With rev-vdW-DF2, we obtain for AlTe (space group R3m) (at 2 GPa) a lowest optical phonon frequency at Γ (imaginary shown as negative) of 49.70 cm-1, a directionally averaged lattice thermal conductivity κ$_L$ at 300 K of 10.64 W/(m·K), a κ$_L$ (⊥ c, 300 K) of 14.29 W/(m·K) and a directionally averaged lattice thermal conductivity at 300 K without isotope scattering of 11.57 W/(m·K).
Calculations on Nb$_2$O$_5$ (niobium pentoxide) (space group Fdd2, No. 43) with DFT-r2SCAN (remark: doubtful: it relaxed to a cell whose proportions differ from the given one's by over 8%) yield a lowest optical phonon frequency at Γ (imaginary shown as negative) of -28.75 cm-1, a relative permittivity ε$_r$ (electronic contribution, averaged over directions) of 2.760 and a n$_∞$ (orientational average) of 1.661. In the lab, Nb2O5 (B, C2/c) shows a refractive index of 2.64 (at 632.8 nm).
Calculations on Y$_2$Ba$_2$AsP (space group Imma, No. 74) with PET-OMAD-S (machine-learned potential) yield a lowest optical phonon frequency at Γ (imaginary shown as negative) of 41.61 cm-1.
Calculations on CuRhZr$_4$ (space group Cmmm, No. 65) with DFT-HSE06 yield a lowest optical phonon frequency at Γ (imaginary shown as negative) of 86.89 cm-1.